optB86b-vdW on r2SCAN geometries run on iridium monosilicide (space group Pnma), tin impurity atoms dissolved, chemical-potential range limited by precipitation of the pure elements or by vacancies forming spontaneously, without other compounds as competing phases (remark: the same calculation in r2SCAN missed its lab check; this route is in doubt) finished: activation energy for Si-vacancy-mediated diffusion at equilibrium under Ir-rich conditions, referenced to the most stable site = 3.22 eV, equilibrium Ea for Si-vacancy-assisted diffusion from the ground-state site, Si-rich = 5.14 eV
PBEsol on r2SCAN geometries run on niobium disilicide (space group P6_222), aluminum impurity atoms dissolved, chemical-potential range limited by precipitation of the pure elements or by vacancies forming spontaneously, without other compounds as competing phases (remark: the same calculation in r2SCAN missed its lab check) finished: activation energy for Si-vacancy-mediated diffusion at equilibrium under Nb-rich conditions, referenced to the most stable site = 2.60 eV, equilibrium Ea for Si-vacancy-assisted diffusion from the ground-state site, Si-rich = 3.59 eV